Simulation summary

r2SCAN run on cubic diamond (C), (As_C–C_i) defect complex, charge 0, Cs symmetry, local vibrational mode: the 2nd highest of 4 found about its light atoms, mostly of atoms other than the defect's C (remark: the defect's name may not fit its relaxed structure; the defect has a further local mode, which wasn't calculated) finished: share of the mode's kinetic energy (on a C 1.33 Å from the defect's C) = 0.53, share of the mode's kinetic energy (on a nearby C, the higher in share of 2 such) = 0.19, share of the mode's kinetic energy (on a nearby C, the lower in share of 2 such) = 0.19, share of the mode's kinetic energy (on the defect's C) = 0.07
PBEsol ΔSCF on HSE06 geometries run on atomistic model 2 of the all-amorphous SiO2-on-InGaZnO4 stack, O atom (bonded to 1 H at 0.97 Å and 2 Ga at 1.95 Å; bonded to the added H; 4.1 Å into the amorphous InGaZnO4 from the interface) at N on O's site with added H (charge +4; spin moment 2 μB; 2.6 Å into the amorphous InGaZnO4 from the interface) in a stack (remark: atoms' shifts narrowly missed their lab check; one small model of the interface; includes a wider rearrangement of the stack) finished: initial-state part of the O 1s shift (relative to the same atom without the defect) = 1.57 eV, final-state (screening) part of the O 1s shift (relative to the same atom without the defect) = 0.80 eV
r2SCAN run on a-In-Ga-O (cation ratio In:Ga = 1:5), O atom (neighbours Ga at 1.85 Å (which has 4 O), Ga at 1.89 Å (3 O), Ga at 1.96 Å (6 O); 3.03 Å from the defect) at an O vacancy (charge +1; the missing O was bonded to 3 Ga; nearest metals Ga at 1.6 Å, Ga at 1.8 Å, Ga at 2.1 Å, Ga at 3.2 Å and Ga at 3.9 Å) (remark: not checked against measurements; a learned potential made the glass; this form is never the stable one in HSE06) finished: isotropic ¹⁷O hyperfine coupling = -41.7 MHz, principal ¹⁷O hyperfine value (smallest in size) = -28.3 MHz, principal ¹⁷O hyperfine value (middle in size) = -28.8 MHz, principal ¹⁷O hyperfine value (largest in size) = -67.8 MHz
HSE06 run on oxygen vacancy with incorporated hydrogen near the interface between amorphous HfO2 and the amorphous In3GaZn2O8 beneath it, 0.5 Å into the a-In3GaZn2O8 from interface 1 (remark: one site in one model; shallow levels aren't counted; the passivant doesn't stay bonded at the defect) finished: stable charge with the Fermi level at the VBM of amorphous In3GaZn2O8 = 3 e, stable charge with the Fermi level at the CBM of amorphous In3GaZn2O8 = 1 e
rev-vdW-DF2 run on the reaction PF* → F* + P* on Rh(211) (remark: not checked against measurements) finished: reaction energy (each species adsorbed separately) = 0.00 eV
rev-vdW-DF2 run on Ni/1H-NbS2 monolayer with one upper-face S monovacancy (one Ni atom, no substrate), as adsorbed, incident from above finished: Bader charge of Ni = 0.02 e, Hirshfeld moment of Ni = 0.00 μB, net spin moment = 0 μB, shortest Ni-S distance = 2.20 Å, shortest Ni-Nb distance = 2.57 Å
r²SCAN+rVV10 run on defect-pyrochlore polymorph of CaZrO3, stress-free, space group Fd-3m (remark: not checked against measurements; the defect-pyrochlore cell is probably only metastable; the defect-pyrochlore cell's phonons weren't tested) finished: shortest lattice constant = 10.459 Å, middle lattice constant = 10.459 Å, longest lattice constant = 10.459 Å, volume per formula unit = 71.51 Å³, largest displacement from an ideal site = 0.31 Å
r²SCAN on r²SCAN+rVV10 geometries run on non-crystalline HfO2, reaction Hf-O + NH3 → Hf-NH2 + H-O of one molecule with one Hf-O bond, one site picked for a low TS, d(Hf–O) = 3.55 Å, CN(attacked Hf) = 6 O, CN(leaving O) = 3 Hf, ∠Hf–O–Hf = 85°, 95°, 126° to the bond (remark: the same calculation in r2SCAN+rVV10 missed its lab check on reaction energies; a learned potential made the glass; other bonds change too; the search is unsure in glasses with a metal; the attacked bond doesn't fully break; counted from a lower form of the glass) finished: reaction energy (from the free gas and the empty glass, negative if favourable) = 0.66 eV
ωB97M-V/SMD//B3LYP-D4 run on cleavage of the Si–H bond in the SiGe cluster model Si(GeH3)(SiH3)2–H by HF in aqueous solution, plus 3 explicit H2O, etchant conc. 1 M, proceeding associatively (remark: this method missed its lab check; in ωB97M-V/SMD it lies below a neighboring minimum, so is no barrier from that side) finished: Gibbs energy of the first transition state relative to the separated reactants (Si-F forms and 2 H transfers, 25 °C) = 77.4 kJ/mol
HSE06 run on Si2N2O in Cmc2_1, orthorhombic, (H_i–H_i) defect complex, charge +1, spin 1/2, about C1 symmetry, nucleus: N with 1 H at 1.06 Å and 3 Si at 1.82 to 1.84 Å, 2.55 Å from the atom with the most spin (remark: this charge is never the stable one) finished: isotropic ¹⁴N hyperfine coupling a = 11.4 MHz, axial ¹⁴N hyperfine coupling b (A∥ = a + 2b) = 3.48 MHz, quadrupole coupling eQVzz/h of ¹⁴N = 1.19 MHz, field-gradient asymmetry η = 0.07, net spin on the atom (in its Voronoi cell) = 0.053 electrons, net s spin on the atom (in its PAW sphere) = 0.005 electrons
HSE06 run on InGaZnO4 in P2/m, Mg on Zn's site next to interstitial O, with its cations ordered, in its lowest form at each charge (remark: not checked against measurements) finished: relaxation volume (charge +1, Fermi level at the valence band top) = 11.0 Å³, relaxation volume (charge +1, Fermi level at the conduction band bottom) = 14.7 Å³
transition-state theory on rev-vdW-DF2//r²SCAN+rVV10 run on amorphous TiO2 with 4.1×10¹⁴ OH/cm², MoO2Cl2 adsorbed on a full inhibitor layer of acetic acid (bound by AcOH + OH* → C2H3O2* + H2O; 4.1 per nm²), less one molecule per cell,, 1.46 nm² supercell (remark: not checked against measurements; one patch of a glass that a learned potential made; with estimated vibrations) finished: Arrhenius activation energy of molecular desorption (400 °C) = 0.75 eV, log10 of the rate constant of molecular desorption in s⁻¹ (250 °C) = 10.7, log10 of the rate constant of molecular desorption in s⁻¹ (400 °C) = 12.3
scalar-relativistic LDA run on an isolated pair of neutral Sr and Tc atoms, lowest electronic state found, head-on collision, by centre-of-mass energy (remark: not checked against measurements) finished: distance of closest approach (at 1000 eV) = 0.654 Å, distance of closest approach (at 3000 eV) = 0.4669 Å
transition-state theory on rev-vdW-DF2//r²SCAN+rVV10 run on bare W(110), reaction [S]* + TaCl5 → Cl* + [S]TaCl4* at a full inhibitor layer of butanethiol (bound by BuSH → C4H9* + S* + ½ H2; 2.7 per nm²), 1.48 nm² cell, gas at 10 Pa (remark: not checked against measurements; an unconfirmed saddle; the product can fall back, so it assumes a further step that takes 1 s; the separated products may be too high; with estimated vibrations) finished: log10 of the net rate per site in s⁻¹, ignoring competing reactions (250 °C) = -11.5, log10 of the net rate per site in s⁻¹, ignoring competing reactions (400 °C) = -12.1, log10 of the net rate per site in s⁻¹, ignoring competing reactions (550 °C) = -12.4
transition-state theory on rev-vdW-DF2//r²SCAN+rVV10 run on clean (0001) facet of Co, tetrakis(dimethylamido)hafnium adsorbed on a full inhibitor layer of aniline (bound by aniline → C6H6N* + ½ H2; 2.0 per nm²), 1.47 nm² supercell (remark: not checked against measurements; the inhibitors move aside, over an unknown barrier; with estimated vibrations) finished: Arrhenius activation energy of molecular desorption (250 °C) = 0.85 eV, log10 of the rate constant of molecular desorption in s⁻¹ (150 °C) = 8.9, log10 of the rate constant of molecular desorption in s⁻¹ (250 °C) = 10.9, log10 of the rate constant of molecular desorption in s⁻¹ (350 °C) = 12.2
transition-state theory on optB88-vdW//r²SCAN+rVV10 (no better than guessing on published processes) run on bare Ru(0001) surface relative to amorphous SiO2 with 4.1 OH nm⁻², initial uptake of bis(2,4-dimethylpentadienyl)ruthenium after the inhibitor bis(dimethylamino)dimethylsilane (100 Pa; a layer with a one-molecule gap in each cell wherever it stays), gas-phase precursor at a pressure of 10 Pa (remark: r2SCAN+rVV10 missed its lab check on sticking probabilities; first steps on ideal surfaces, not a film's selectivity; one patch of a glass that a learned potential made; the slab has a lower form; this approach missed its lab check on selectivity; uptake on Ru(0001) may be too high; uptake on SiO2 may be too high) finished: log10 of the uptake rate on Ru(0001) over that on SiO2 (150 °C) = 8.1, log10 of the uptake rate on Ru(0001) over that on SiO2 (250 °C) = 7.3, log10 of the uptake rate on Ru(0001) over that on SiO2 (350 °C) = 6.3
PBEsol run on wurtzite AlN alloyed with Hf at 2.08% of the metal sites and C at 2.08% of the non-metal sites, σ = 0, single SQS configuration, Al47HfCN47 finished: longitudinal sound speed along c at open circuit = 10.37 km/s
PBEsol run on wurtzite GaN alloyed with Mg at 4.17% of the metal sites and O at 4.17% of the non-metal sites, cell relaxed to zero stress, single Ga46Mg2N46O2 SQS, all units switched together via the layered hexagonal phase finished: spontaneous polarization (half the charge switched along c) = 130.5 μC/cm²
PBE0-D3(BJ)//ωB97X-D3(BJ) run on gaseous SiCl2(SMe), name: dichloro(methanethiolato)silicon (remark: not checked against measurements) finished: vertical ionization energy = 8.31 eV, adiabatic ionization energy = 7.17 eV, vertical electron affinity = 1.53 eV, adiabatic electron affinity = 2.48 eV, anion vertical detachment energy = 3.30 eV
transition-state theory on HSE06-D3(BJ)//r²SCAN+rVV10 run on methyl-terminated amorphous SiO2 with residual OH (2.8 Si-CH3 and 1.4 OH per nm²), a model of SiOCH, reaction Mo(MeCp)(CO)2(NO) → Mo(MeCp)(CO)(NO)* + CO (Mo(MeCp)(CO)2(NO) = dicarbonyl(methylcyclopentadienyl)(nitrosyl)molybdenum), surface cell area 1.45 nm², p = 10 Pa (remark: r2SCAN+rVV10 missed its lab check on sticking probabilities; from a constrained structure, not a true saddle; one patch of a glass that a learned potential made; the slab may have a lower form; with estimated vibrations) finished: log10 of the rate constant of the reaction from the adsorbed state in s⁻¹ (250 °C) = -4.4
DD-r²SCAN run on β-Si3N4 in P6_3/m, hexagonal, Vac_N defect, N sublattice position coordinated by 3 Si atoms, mean separation 1.73 Å, total spin magnetization 1 μB (charge state +2), 0 μB (charge state +1) (remark: one charge is never the lowest (negative U); from an extrapolated curve; such values missed their lab check) finished: relaxation energy (charge +2, from the geometry of charge +1) = 1.45 eV, Huang Rhys factor (charge +2, from the geometry of charge +1) = 38
ωB97M-V without VV10//ωB97X-D3(BJ) run on gaseous SnH, name: tin monohydride finished: dipole moment = 0.53 D
PBEsol ΔSCF on r²SCAN+rVV10 geometries run on bare Ir(111), C atom (bonded to O and 2 C) of intact adsorbed acetone, coverage 0.98 per nm² (remark: not checked against measurements) finished: core-level C 1s binding-energy shift (relative to C bonded to O and 2 C in gaseous acetone, after adding the adsorbate-free surface's work function) = -2.09 eV
r²SCAN + Boltzmann transport with a constant mean free path run on Rh5Ge3 in Pbam, orthorhombic, r2SCAN cell and atomic positions, with b > a > c (remark: this method missed its lab check; the bands' parts of the mean Hall coefficient nearly cancel, so unequal scattering could change even its sign) finished: apparent carrier density from the size of the mean Hall coefficient at 295 K = 5.79 ×10²² cm⁻³, Hall mobility at 295 K per nm of mean free path = 0.542 cm²/(V s)